amorphous phase of InGaZnO4 (270 K/ps quench), Zn atom (bonded to 4 O; 3.17 Å from the defect) at interstitial H (charge +1; as a hydroxyl; nearest metals In at 2.6 Å, In at 2.7 Å, In at 2.8 Å, Ga at 2.8 Å and Zn at 2.9 Å) by r2SCAN (remark: not checked against measurements; a learned potential made the glass; includes a lasting rearrangement of the glass; without the cell's charged background, about 0.2 eV higher per unit of positive charge; with the core hole its sign may differ) => initial-state contribution to the Zn 1s binding energy shift from the average over Zn atoms in the defect-free film 0.52 eV, initial-state ΔBE(Zn 1s) vs. the same atom without the defect 0.23 eV
O-covered Mo(110) (0.50 ML, threefold sites, 2×1), C atom (in C6H16NSi; bonded to H, N and 2 C; one of 2 alike) of reacted SiH3(NiPr2) (split into C6H16NSi (on O) and H (on Mo)), surface coverage 0.89 nm⁻² by PBEsol ΔSCF on r2SCAN+rVV10 geometries (remark: its lab check passed, but had no case like this; other products may be lower; the hole is probably overscreened in this small cell) => EB(C 1s) (EF = 0, calibrated to one experimental line) 285.88 eV
gas-phase dissociation TeH(OSiMe3)⁺ → Te(OSiMe3) + H⁺ by ωB97M-V//ωB97X-D3(BJ) (remark: not checked against measurements) => 0 K dissociation energy 8.01 eV
a free-standing (011) film of 8 cation layers cut from polar orthorhombic (Pca21) Hf0.5Zr0.5O2, polar axis c, Hf and Zr in alternate planes, with 1 H2O taken up on each face per 37 Å² cell by r2SCAN+rVV10 (remark: not checked against measurements; includes the effect of the field from its faces' net charge; it may have no barrier to the lower form; only metastable) => surface excess energy per unit area relative to the parent crystal and gaseous H2O at 0 K, averaged over both sides 1.156 J m⁻², energy with respect to the bulk monoclinic (P21/c) phase and isolated H2O at 0 K 376.8 meV per cation, energy relative to the most stable structure found for this film 10 meV per cation